Computed values

Q: What does r²SCAN give for hexagonal ZrP?
A: The principal component of the electric field gradient at the zirconium site is -3.24 ×10²¹ V/m², the Zr-site field-gradient asymmetry parameter is 0.00, the absolute value of eQV_zz/h at the zirconium nucleus is 13.8 MHz and the frequency of the uppermost Zr NQR line is 4.13 MHz.

Task: estimate the r2SCAN+U result for Tl₃UI₂F₆ (C2/m, no. 12).
Answer: abs(m_spin) on U (SOC) 0.81 μ_B and net spin magnetic moment including spin–orbit interaction 0.94 μB per formula unit

Q: What does r²SCAN give for Au5Si (Cm)?
A: The principal component of the electric field gradient at the silicon site is 1.55 ×10²¹ V/m² and the Si-site field-gradient asymmetry parameter is 0.86.

Q: What does r2SCAN+rVV10 give for Cs₅AuBr₄ (I4/mmm, no. 139)?
A: The in-plane (ab) electron effective mass is 0.34 m0.